Computed values

According to r²SCAN shifted to the HSE06 gap, RbUO3F [P21/m] has a refractive index n (λ → ∞) of 1.87, an electronic contribution to the dielectric constant of 3.50, a n(589 nm) of 1.92, an optical birefringence (λ → ∞) of 0.092, a Δn(589 nm) of 0.064 and a ν_d of 21.
According to r²SCAN+rVV10 shifted to the HSE06 gap, C₁₆H₁₄CaO₈ [C2/c] has a refractive index n (λ → ∞) of 1.72, an electronic contribution to the dielectric constant of 2.97, a n(589 nm) of 1.77, an optical birefringence (λ → ∞) of 0.321, a Δn(589 nm) of 0.363 and a ν_d of 20.
According to r²SCAN+rVV10 shifted to the HSE06 gap, CaAtF [P4/nmm] has a refractive index n (λ → ∞) of 2.06, an electronic contribution to the dielectric constant of 4.24, a n(589 nm) of 2.14, an optical birefringence (λ → ∞) of 0.124, a Δn(589 nm) of 0.150 and a ν_d of 19.
At the r²SCAN+U shifted to the HSE06 gap level, K₂CoF₄ [C2/m] shows a refractive index n (λ → ∞) of 1.45, an electronic contribution to the dielectric constant of 2.11, a n(589 nm) of 1.46, an optical birefringence (λ → ∞) of 0.003, a Δn(589 nm) of 0.003 and a ν_d of 81.
According to r²SCAN+rVV10 shifted to the HSE06 gap, Cd(N₂H₅)₂(SO₄)₂ [P1̄] has a refractive index n (λ → ∞) of 1.61, an electronic contribution to the dielectric constant of 2.60, a n(589 nm) of 1.62, an optical birefringence (λ → ∞) of 0.014, a Δn(589 nm) of 0.015 and a ν_d of 78.
According to r²SCAN+rVV10 shifted to the HSE06 gap, C₁₀H₂₂Cl₂CuN₂O₈S₂ [P1̄] has a refractive index n (λ → ∞) of 1.70, an electronic contribution to the dielectric constant of 2.87, a n(589 nm) of 1.72, an optical birefringence (λ → ∞) of 0.085, a Δn(589 nm) of 0.104 and a ν_d of 33.
According to r²SCAN shifted to the HSE06 gap, rhombohedral BaBiO₃ [R3̄] has a refractive index n (λ → ∞) of 2.71, an electronic contribution to the dielectric constant of 7.35, a n(589 nm) of 1.97, an optical birefringence (λ → ∞) of 0.086, a Δn(589 nm) of 0.248 and a direct optical absorption onset E_onset at 1 μm⁻¹ of 1.83 eV. In the lab, BaBiO3 (C2/m) shows an electronic permittivity of 5.7.
At the r²SCAN+rVV10 shifted to the HSE06 gap level, KLiTeCl₆ [P312] shows a refractive index n (λ → ∞) of 1.96, an electronic contribution to the dielectric constant of 3.84, a n(589 nm) of 2.06, an optical birefringence (λ → ∞) of 0.027, a Δn(589 nm) of 0.035 and a ν_d of 12.